Computed values

Formula	Symmetry	System	Method	Remark	Result
gaseous Al3(OMe)3Cl6 in the saturated vapor over solid Al3(OMe)3Cl6	-	molecular crystal, space group P21/c, 4 formula units per primitive cell	r2SCAN-D4//rev-vdW-DF2	the same calculation in rev-vdW-DF2 missed its lab check on differences between like compounds; melting and decomposition are ignored; this method overstates metal-organics' vapor pressures, on average over tenfold	yi at T_sat(1 Torr) 1
complex of In(SiH₃)Cl₂ with SiH₃Cl resulting from gas-phase silyl group transfer between InCl₃ and Si₂H₆	-	singlet	ωB97X-D3(BJ)	-	Si-Cl bond distance (bond that forms during the reaction) 2.11 Å; Si-Cl Mayer bond order (bond formed by the reaction) 0.94
silicon carbide (SiC)	P6₃mc	substitutional B on the Si site at the C core of the basal 30° Shockley partial dislocation, 4H polytype, Burgers vector 1/3⟨1-100⟩, line along ⟨11-20⟩, glide plane (0001), core structure: glide set, with its core atoms paired along the line, one defect per 12.3 Å of line	HSE06 on r2SCAN geometries	the same calculation in r2SCAN missed its lab check in Si	binding energy to the dislocation (positive = attractive) at a Fermi level 0.46 eV above the VBM 0.83 eV; binding energy to the dislocation (positive = attractive) at a Fermi level 2.39 eV above the VBM 0.26 eV
monoclinic Hf₀.₅Zr₀.₅O₂, space group P21/c, doped with antimony (18.8% of cation sites) and containing 4.69% compensating oxygen vacancies	-	stress-free, one quasi-random Hf13Zr13Sb6O61 cell	DFT-HSE06	not checked against measurements	pseudocubic short-axis length 5.164 Å; intermediate-length cell edge in the pseudocubic setting 5.223 Å; largest pseudocubic lattice parameter 5.409 Å
amorphous SiO₂ with a surface Si-CH₃ density of 4.1 nm⁻²	-	etch step (*O)3Si(CH3) + HF(g) + HF(g) → (*O)2SiF(CH3) + *OH + HF(g) (HF breaking the Si-O back bond, with a second HF as the proton's relay), at the Si that starts bonded to O at 1.62, O at 1.64, O at 1.67 and C at 1.85 Å, whose 1.62 Å bond breaks, 1.45 nm² cell	rev-vdW-DF2//r2SCAN+rVV10	r2SCAN+rVV10 missed its lab check on barriers; may include the release of crowding strain; one patch of a glass that a learned potential made; one site of one small amorphous model	barrier height ΔE‡ above the adsorbed pre-reaction complex 0.72 eV; barrier height relative to the separated reactants -0.16 eV; reverse barrier height measured from the adsorbed product state 0.34 eV
clean Cu(111)	-	reaction Ru(EtCp)2 → C14H17Ru* + H* (by C-H scission; Ru(EtCp)2 = bis(ethylcyclopentadienyl)ruthenium) at a full inhibitor layer of 1-octanethiol (bound by OctSH → C8H17S* + ½ H2; 6.1 per nm²), less one molecule per cell,, 1.48 nm² cell	optB88-vdW//r2SCAN+rVV10	not checked against measurements; a structure isn't fully relaxed; from a constrained structure, not a true saddle	TS energy relative to separated reactants 3.20 eV; barrier height measured from the adsorbed state 4.08 eV; inhibitor-induced shift in transition-state energy (inhibited minus uninhibited surface, each at its best site) 3.03 eV
gas-phase reaction W(C2H4)(CO)5 → W(CO)5 + C2H4	-	-	r2SCAN-D4//PBE0-D3(BJ)	this method missed its lab check	bond dissociation enthalpy at 298 K 138.6 kJ/mol
Ba2Nb5O9	P4/mmm	r2SCAN structure	LAK + Boltzmann transport with a constant mean free path	the same calculation in r2SCAN missed its lab check; so anisotropic that a polycrystal's value can lie far from the mean	initial slope dρ_H/dB of the ordinary Hall resistivity for B ∥ a at 295 K (negative if electron-like) -3.06 ×10⁻¹⁰ m³/C; weak-field ordinary Hall constant at 295 K for a c-axis field (positive if hole-like) -4.30 ×10⁻¹⁰ m³/C; ordinary Hall coefficient R0 in the weak-field limit at 295 K, averaged over directions (negative for electron-like carriers) -3.48 ×10⁻¹⁰ m³/C
gaseous RuOI	-	name: iodooxoruthenium	PBE0-D3(BJ)//ωB97X-D3(BJ)	not checked against measurements; a ground state's spin is unsure; lacks the spin-orbit correction	vertical IE 9.11 eV
gas-phase reaction SiH₂I₂ + N₂H₄ → SiHI₂NHNH₂ + H₂	-	-	CCSD(T)//ωB97X-D3(BJ)	the same calculation in ωB97M-V missed its lab check on activation energies; its basis overbinds saddles with such heavy atoms, so the barrier is probably too low	enthalpy barrier at 298 K with respect to the free reactants on the singlet potential energy surface 131.4 kJ/mol
gaseous SiH2(NHMe2)	-	name: (dimethylamine)dihydridosilicon	binary-encounter-Bethe (BEB) theory on Hartree-Fock orbitals with an ωB97M-V threshold	not checked against measurements	maximum total EI cross section 12.7 Å²; electron energy at the peak of the ionisation cross section 64 eV
F-terminated Si₀.₅Ge₀.₅(100)-(2×1) with one F per dimer atom	-	etch step (*Ge)(*GeF)(*Si)SiF + HF(g) → (*Ge)(*GeF)SiF2 + *SiH (HF breaking the Si-Si back bond), at the Si that starts bonded to F at 1.59, Si at 2.35, Ge at 2.39 and Ge at 2.47 Å, whose 2.35 Å bond breaks, 1.22 nm² cell	transition-state theory on r2SCAN+rVV10	this method missed its lab check on barriers; one random arrangement of the alloy	base-10 logarithm of the reaction rate in s⁻¹ per unoccupied site, starting from the gaseous reactant at 1 Torr and 25 °C -14.3; base-10 logarithm of the reaction rate in s⁻¹ per unoccupied site, starting from the gaseous reactant at 1 Torr and 250 °C -7.0; base-10 logarithm of the reaction rate in s⁻¹ per unoccupied site, starting from the gaseous reactant at 1 Torr and 600 °C -3.0; log10 of the elementary-step rate constant in s⁻¹ from the adsorbed state at T = 25 °C -13.8; log10 of the elementary-step rate constant in s⁻¹ from the adsorbed state at T = 250 °C -2.5; log10 of the elementary-step rate constant in s⁻¹ from the adsorbed state at T = 600 °C 3.5
gaseous BFBr	-	name: bromofluoroboron	binary-encounter-Bethe (BEB) theory on Hartree-Fock orbitals with an ωB97M-V threshold	not checked against measurements	total electron impact ionisation cross-section at 70 eV 6.36 Å²; total electron impact ionisation cross-section at 100 eV 6.18 Å²; total electron impact ionisation cross-section at 200 eV 4.93 Å²; total electron impact ionisation cross-section at 500 eV 2.93 Å²; total electron impact ionisation cross-section at 1000 eV 1.79 Å²
a-InGaZnO₄:O_i	-	mean over sites, Fermi level at the conduction band minimum, against ½O2	DD-PBE0	a learned potential made the glass; not checked against measurements, and a related check on crystals missed	energy of formation for charge state 0 0.95 eV; energy of formation for charge state -2 -1.86 eV
diamond cubic silicon	Fd3̄m	boron–zinc defect pair (B(Si)–Zn(Si)), in its lowest form at each charge	DFT-HSE06	the pair may not be bound	defect relaxation volume in charge state -2 at EF = E_VBM -12.8 Å3; V_rel (q = -2, EF = CBM) -7.1 Å3; sensitivity of the defect formation energy to biaxial tensile strain in the (001) plane, charge state -2, electron chemical potential at the VBM 99 meV/%; strain sensitivity of the defect formation energy under [110] uniaxial tensile stress, signed minimum over orientations (q = -2, Fermi level at VBM) 31 meV/%; maximum strain derivative of the defect formation energy over orientations, uniaxial tension along [110], charge state -2, Fermi level at the VBM 61 meV/%
a-Si₃N₄ surface at coverages of 4.3 nm⁻² for NH₂ and 4.3 nm⁻² for NH	-	etch step (*N)3Si(NH2) + HCl(g) → (*N)3SiCl + NH3(g) (HCl replacing NH2), at the Si that starts bonded to N at 1.72, N at 1.75, N at 1.77 and N at 1.77 Å, whose 1.72 Å bond breaks, 1.16 nm² cell	r2SCAN+rVV10	its edge-sharing tetrahedra may be unusually reactive; one patch of a glass that a learned potential made; one site of one small amorphous model; the surface is metastable, as it has a lower form	top of the slab's occupied states relative to vacuum at the end of the step, with any evolved gas removed -4.81 eV; bottom of the slab's unoccupied states relative to vacuum at the end of the step, with any evolved gas removed -0.95 eV; outward surface dipole change per cell from before to after the step, with any gas-phase product removed -0.20 e Å